Formula, Symmetry, Theory, V/N [Å³ per atom]
VSi4C5, I-4, PBEsol, 10.6